First-principles data

With RPBE energies in a Boltzmann average over cells with 0 to 3 CO, we obtain for Pt3Sn/Pt(111) at −2% strain, 110 °C a degree of surface coverage by CO of 0.21 ML. With RPBE energies in a Boltzmann average over cells with 0 to 3 CO, we obtain for the Ag₃Pd overlayer on Ag(111) (−1% strain, 200 °C) a degree of surface coverage by CO of 0.004 ML. Calculations on Pt–Rh–Pt(111) under −1.3% strain at 150 °C with RPBE energies in a Boltzmann average over cells with 0 to 3 CO yield a degree of surface coverage by CO of 0.25 ML. Calculations on the Ni₃Pd overlayer on Ni(111) (+2% strain, 220 °C) with RPBE energies in a Boltzmann average over cells with 0 to 3 CO yield a degree of surface coverage by CO of 0.25 ML.